Calculated properties

Within r2SCAN+rVV10, Mg₃WN₄ [Pmn2₁, orthorhombic] is found to have a shear modulus of 66 GPa and a Young's modulus of 169 GPa.
NiTi₁₇N₁₈ [P4/mmm, tetragonal] was studied in r2SCAN, where its shear modulus equals 198 GPa and its Young's modulus equals 485 GPa.
Within r2SCAN+rVV10, Al₂Ge₂TeO₁₀ [P4₂/mnm, tetragonal] is found to have a shear modulus of 149 GPa and a Young's modulus of 371 GPa.
Within r2SCAN, ordered Ti₃In₀.₅Ga₀.₅ [Fm3̄m, cubic] is found to have a shear modulus of 62 GPa and a Young's modulus of 157 GPa.
Within r2SCAN, CdZnSn2O6 [Pmc21] is found to have a shear modulus of 79 GPa and a Young's modulus of 207 GPa.
Within r2SCAN, Nd₂₃Al₆Zr₅N₂₄ [P3̄m1, trigonal] is found to have a shear modulus of 88 GPa and a Young's modulus of 216 GPa.
PdAuSb₃ [Pm, monoclinic] was studied in r2SCAN, where its shear modulus equals 17 GPa and its Young's modulus equals 48 GPa.
ThMo₂O₈ [P4/nnc, tetragonal] was studied in r2SCAN, where its shear modulus equals 26 GPa and its Young's modulus equals 62 GPa.